hexagonal chromium titanium aluminum carbide [P6₃/mmc] by PBEsol+DMFT → largest lasting magnetic moment of any d shell in the paramagnetic regime 0.795 μ_B, maximum equal-time d-shell moment 2.077 μ_B, quasiparticle mass enhancement 1.785